An isolated sheet of nickel(II) oxide (NiO) (in the SnO lattice) was studied in WC (remark: doubtful), where its work function Φ equals 4.93 eV. Y3Cu4Ge4 [Immm] (+3% uniaxial strain along [001]) was studied in r²SCAN, where its volume per atom equals 17.8 Å^3/atom. Within BEEF-vdW, Ag1 Cu6 [#166] is found to have an E_f of 0.09 eV atom⁻¹. Cu3AsS2Se2 [Fmm2] (+2.4% biaxial strain in the (100) plane) was studied in PBEsol+D3(BJ), where its DOS near E_F (about ±0.2 eV) equals 0.298 states/eV per atom. Sn3 U1 [#123] (+4.5% equibiaxial strain in (110), other strain components zero) was studied in GGA-PBEsol, where its avg. NN distance r_NN equals 3.224 Å, its minimum distance from Sn to its nearest neighbors equals 3.224 Å and its largest Sn–ligand distance in the first coordination shell equals 3.369 Å. Mn6 S4 Se1 Te1 [#8] (+0.5% [001] uniaxial strain) was studied in GGA-PBEsol (remark: not the ground state), where its net magnetic moment μ equals 2.31 Bohr magnetons per atom. Experimentally, Co1 Pd1 (phase not stated) at ambient pressure has a saturation moment per atom of 1.16 μB. Co1 Pd1 [#51] (at a pressure of 20 GPa) was studied in r2SCAN-L, where its net magnetic moment μ equals 1.12 Bohr magnetons per atom. Within HSE, Ba2BiTaO6 [C2/m] (+1.5% biaxial strain in the (010) plane) is found to have a cell length a of 10.60 Å, a unit-cell parameter b of 5.963 Å, a cell parameter along the c axis of 6.185 Å, a crystallographic density D_x of 7.916 g/cm^3, an avg. NN distance r_NN of 2.182 Å and a minimum distance from Ba to its nearest neighbors of 2.740 Å.